DFT results

Mg2Ga6Al (Amm2) by DFT (r2SCAN) -> Ga 4s electron count per atom (filled states) 1.3, normalized first moment of the occupied Ga 4s projected density of states about E_F -5.60 eV, Ga 4p electron count per atom (filled states) 2.1, normalized first moment of the occupied Ga 4p projected density of states about E_F -3.87 eV, Al 3p electron count per atom (filled states) 2.1, normalized first moment of the occupied Al 3p projected density of states about E_F -4.18 eV
Ga3Y8Te4S (R-3m) by r²SCAN+rVV10 -> Te 5s electron count per atom (filled states) 1.6, normalized first moment of the occupied Te 5s projected density of states about E_F -12.12 eV, Te 5p electron count per atom (filled states) 4.5, normalized first moment of the occupied Te 5p projected density of states about E_F -3.74 eV, S 3p electron count per atom (filled states) 4.7, normalized first moment of the occupied S 3p projected density of states about E_F -4.72 eV
LaCa2SrTe4 (P2/m) by r²SCAN+rVV10 -> La 5d electron count per atom (filled states) 2.2, La 4f electron count per atom (filled states) 0.2, normalized first moment of the occupied La 4f projected density of states about E_F -2.78 eV, Te 5s electron count per atom (filled states) 1.8, normalized first moment of the occupied Te 5s projected density of states about E_F -12.18 eV, Te 5p electron count per atom (filled states) 5.1
Zn3Ni2Y2 (C2/m) by DFT (r2SCAN) -> Y 4d electron count per atom (filled states) 2.5, normalized first moment of the occupied Y 4d projected density of states about E_F -2.28 eV, Ni 3d electron count per atom (filled states) 9.0, normalized first moment of the occupied Ni 3d projected density of states about E_F -1.92 eV, Zn 3d electron count per atom (filled states) 9.9, normalized first moment of the occupied Zn 3d projected density of states about E_F -7.39 eV
FePd9Sb2 (P4/mmm) by DFT (r2SCAN) -> Fe 3d electron count per atom (filled states) 6.3, normalized first moment of the occupied Fe 3d projected density of states about E_F -4.23 eV, Pd 4d electron count per atom (filled states) 9.4, normalized first moment of the occupied Pd 4d projected density of states about E_F -3.02 eV, Sb 5s electron count per atom (filled states) 1.6, normalized first moment of the occupied Sb 5s projected density of states about E_F -10.05 eV
Co4Nb9Ge (I4/mcm) by DFT (r2SCAN) -> Ge 4p electron count per atom (filled states) 2.9, normalized first moment of the occupied Ge 4p projected density of states about E_F -3.75 eV
BaCa2Zn2Sn2 (R-3m) by DFT (r2SCAN) -> Ba 5p electron count per atom (filled states) 6.0, normalized first moment of the occupied Ba 5p projected density of states about E_F -14.59 eV, Zn 3d electron count per atom (filled states) 10, normalized first moment of the occupied Zn 3d projected density of states about E_F -7.94 eV, Sn 5s electron count per atom (filled states) 1.7, normalized first moment of the occupied Sn 5s projected density of states about E_F -7.60 eV
SnPu3Li3S8 (R-3m) by DFT (r2SCAN) -> Pu 6d electron count per atom (filled states) 2.0, Pu 5f electron count per atom (filled states) 5.2, normalized first moment of the occupied Pu 5f projected density of states about E_F -0.91 eV, Sn 5s electron count per atom (filled states) 1.2, normalized first moment of the occupied Sn 5s projected density of states about E_F -8.41 eV, Sn 5p electron count per atom (filled states) 1.9
Ti2MoNi (Fm-3m) by DFT (r2SCAN) -> Ti 3d electron count per atom (filled states) 2.8, normalized first moment of the occupied Ti 3d projected density of states about E_F -1.94 eV, Mo 4d electron count per atom (filled states) 5.7, normalized first moment of the occupied Mo 4d projected density of states about E_F -1.83 eV, Ni 3d electron count per atom (filled states) 8.8, normalized first moment of the occupied Ni 3d projected density of states about E_F -2.45 eV
Be2LiPH2 (P21/m) by DFT (r2SCAN) -> P 3p electron count per atom (filled states) 4.0, phosphorus 3p band centre (filled states only, valence band top at zero) -1.66 eV, H 1s electron count per atom (filled states) 1.0, hydrogen 1s band centre (filled states only, valence band top at zero) -4.75 eV
IrPd2Bi4 (C2/m) by DFT (r2SCAN) -> Ir 5d electron count per atom (filled states) 8.2, normalized first moment of the occupied Ir 5d projected density of states about E_F -2.69 eV, Pd 4d electron count per atom (filled states) 9.3, normalized first moment of the occupied Pd 4d projected density of states about E_F -3.26 eV, Bi 6s electron count per atom (filled states) 1.8, normalized first moment of the occupied Bi 6s projected density of states about E_F -11.15 eV
Al2SrGe2O8 (C2/c) by DFT (r2SCAN) -> Al 3p electron count per atom (filled states) 0.7, aluminum 3p band centre (filled states only, valence band top at zero) -2.83 eV, Ge 4s electron count per atom (filled states) 0.5, germanium 4s band centre (filled states only, valence band top at zero) -6.86 eV, Ge 4p electron count per atom (filled states) 1.0, germanium 4p band centre (filled states only, valence band top at zero) -3.64 eV
NiRh2Pd (P4/mmm) by DFT (r2SCAN) -> Ni 3d electron count per atom (filled states) 8.7, normalized first moment of the occupied Ni 3d projected density of states about E_F -2.37 eV, Rh 4d electron count per atom (filled states) 8.2, normalized first moment of the occupied Rh 4d projected density of states about E_F -2.76 eV, Pd 4d electron count per atom (filled states) 9.2, normalized first moment of the occupied Pd 4d projected density of states about E_F -3.13 eV
CoSO4·H2O (C2/c) by r²SCAN+U -> Co 3d electron count per atom (filled states) 7.2, cobalt 3d band centre (filled states only, valence band top at zero) -2.23 eV, H 1s electron count per atom (filled states) 0.4, hydrogen 1s band centre (filled states only, valence band top at zero) -8.07 eV, S 3p electron count per atom (filled states) 1.2, sulfur 3p band centre (filled states only, valence band top at zero) -6.78 eV
ScY (Pmma) by DFT (r2SCAN) -> Y 4d electron count per atom (filled states) 2.2, normalized first moment of the occupied Y 4d projected density of states about E_F -1.07 eV, Sc 3d electron count per atom (filled states) 1.7, normalized first moment of the occupied Sc 3d projected density of states about E_F -0.89 eV
SnZnCs2 (Cmcm) by DFT (r2SCAN) -> Sn 5p electron count per atom (filled states) 4.0, tin 5p band centre (filled states only, valence band top at zero) -1.08 eV
Ga3Cu3Ti2 (Pmmm) by DFT (r2SCAN) -> Ga 4p electron count per atom (filled states) 2.5, normalized first moment of the occupied Ga 4p projected density of states about E_F -3.35 eV
Ga3Pd2NiMg3 (P-62m) by DFT (r2SCAN) -> Ni 3d electron count per atom (filled states) 8.9, normalized first moment of the occupied Ni 3d projected density of states about E_F -1.98 eV, Pd 4d electron count per atom (filled states) 9.5, normalized first moment of the occupied Pd 4d projected density of states about E_F -3.38 eV, Ga 4s electron count per atom (filled states) 1.4, normalized first moment of the occupied Ga 4s projected density of states about E_F -6.37 eV
Mo2Zr2C3 (C2/m) by DFT (r2SCAN) -> Zr 4d electron count per atom (filled states) 2.9, Mo 4d electron count per atom (filled states) 5.0, normalized first moment of the occupied Mo 4d projected density of states about E_F -3.35 eV, C 2p electron count per atom (filled states) 3.2, normalized first moment of the occupied C 2p projected density of states about E_F -4.16 eV
Sn2Ga5In2 (C2/m) by DFT (r2SCAN) -> Ga 4p electron count per atom (filled states) 1.9, normalized first moment of the occupied Ga 4p projected density of states about E_F -3.92 eV, Sn 5s electron count per atom (filled states) 1.5, normalized first moment of the occupied Sn 5s projected density of states about E_F -6.52 eV, Sn 5p electron count per atom (filled states) 2.2, normalized first moment of the occupied Sn 5p projected density of states about E_F -3.20 eV
Pb2Ca6NH (Fm-3m) by DFT (r2SCAN) -> H 1s electron count per atom (filled states) 1.7, hydrogen 1s band centre (filled states only, valence band top at zero) -5.08 eV
NiV12Ge3 (Pmmm) by DFT (r2SCAN) -> Ge 4p electron count per atom (filled states) 3.3, normalized first moment of the occupied Ge 4p projected density of states about E_F -3.75 eV
SnYCa2N (P4/mmm) by DFT (r2SCAN) -> Y 4d electron count per atom (filled states) 1.8, normalized first moment of the occupied Y 4d projected density of states about E_F -2.32 eV, Sn 5s electron count per atom (filled states) 1.5, normalized first moment of the occupied Sn 5s projected density of states about E_F -7.17 eV, Sn 5p electron count per atom (filled states) 4.0, normalized first moment of the occupied Sn 5p projected density of states about E_F -1.66 eV
FeTl3Cl6 (Cmc21) by r²SCAN+U+rVV10 -> Tl 6s electron count per atom (filled states) 1.9, thallium 6s band centre (filled states only, valence band top at zero) -2.90 eV, Tl 6p electron count per atom (filled states) 0.8, Fe 3d electron count per atom (filled states) 5.8, iron 3d band centre (filled states only, valence band top at zero) -6.24 eV, Cl 3p electron count per atom (filled states) 5.5
CaRh3As2 (C2/m) by DFT (r2SCAN) -> Rh 4d electron count per atom (filled states) 8.4, normalized first moment of the occupied Rh 4d projected density of states about E_F -2.64 eV, As 4s electron count per atom (filled states) 1.6, normalized first moment of the occupied As 4s projected density of states about E_F -12.11 eV, As 4p electron count per atom (filled states) 3.6, normalized first moment of the occupied As 4p projected density of states about E_F -4.46 eV
ZnSr2SbAs (Cmc21) by r²SCAN+rVV10 -> As 4s electron count per atom (filled states) 1.8, arsenic 4s band centre (filled states only, valence band top at zero) -10.28 eV, As 4p electron count per atom (filled states) 4.9, arsenic 4p band centre (filled states only, valence band top at zero) -1.88 eV
Hf2SbTe2 (P21/m) by r²SCAN+rVV10 -> Te 5s electron count per atom (filled states) 1.7, normalized first moment of the occupied Te 5s projected density of states about E_F -11.77 eV, Te 5p electron count per atom (filled states) 4.3, normalized first moment of the occupied Te 5p projected density of states about E_F -3.38 eV
Ti4PdIn (P4/mmm) by DFT (r2SCAN) -> Ti 3d electron count per atom (filled states) 2.9, normalized first moment of the occupied Ti 3d projected density of states about E_F -1.48 eV, Pd 4d electron count per atom (filled states) 9.2, normalized first moment of the occupied Pd 4d projected density of states about E_F -4.07 eV, In 5s electron count per atom (filled states) 1.1, normalized first moment of the occupied In 5s projected density of states about E_F -6.33 eV
OsGaLi4O6 (C2) by DFT (r2SCAN) -> O 2p electron count per atom (filled states) 5.1, oxygen 2p band centre (filled states only, valence band top at zero) -3.56 eV
BaK2Br6 (P-1) by r²SCAN+rVV10 -> K 3p electron count per atom (filled states) 6.0, potassium 3p band centre (filled states only, valence band top at zero) -12.06 eV, Ba 5p electron count per atom (filled states) 6.0, barium 5p band centre (filled states only, valence band top at zero) -11.43 eV, Br 4p electron count per atom (filled states) 5.5, bromine 4p band centre (filled states only, valence band top at zero) -1.33 eV
Sr2SnSbS5 (Cmc21) by r²SCAN+rVV10 -> S 3p electron count per atom (filled states) 4.9, normalized first moment of the occupied S 3p projected density of states about E_F -3.86 eV
GaPd2Y (P63/mmc) by DFT (r2SCAN) -> Y 4d electron count per atom (filled states) 1.9, normalized first moment of the occupied Y 4d projected density of states about E_F -2.61 eV, Pd 4d electron count per atom (filled states) 9.3, normalized first moment of the occupied Pd 4d projected density of states about E_F -3.43 eV, Ga 4s electron count per atom (filled states) 1.2, normalized first moment of the occupied Ga 4s projected density of states about E_F -6.79 eV